- Sn at the Σ13 symmetric tilt grain boundary of bcc Mo with boundary plane (431) and tilt axis [-111], Mo-site substitution, d = 1.7 Å from the GB plane, GB area per solute 1.01 nm²: r²SCAN (remark: this method missed its lab check) segregation energy from a substitutional site in bulk Mo (negative if bound) -0.20 eV